Calculated properties

Calculations on the (0 1 0) surface plane of laurionite-type HPbOI (d_slab = 6.3 Å) with sX-LDA yield an E_vac − E_CBM of 2.61 eV.
With PBEsol, we obtain for the (11-20) surface plane of Al1 Cu1 Se2 in R3m, no. 160 (d_slab = 7.9 Å) an E_vac − E_CBM of 4.19 eV.
With WC, we obtain for the (1 0 1) surface plane of Ba3 Lu2 O6 in I4/mmm, no. 139 (d_slab = 12.6 Å) an E_vac − E_CBM of 1.03 eV.
Calculations on a two-dimensional structure of Br4 Mn1 Pb1 in P2/m, no. 10 (1 ML) with r2SCAN+D3(BJ) yield an E_vac − E_CBM of 3.60 eV.